Computed values

| Formula | Symmetry | Theory | Alloy formation enthalpy from the P4/mmm parent compounds TaRu$_{3}$Si$_{2}$ and TaIr$_{3}$Si$_{2}$ [meV/atom] |
|---|---|---|---|
| Ir$_{2}$RuSi$_{2}$Ta | I4mm | rev-vdW-DF2 | -83.59 |
| Ta2Ir5RuSi4 | I4/mmm | HISS | -100.7 |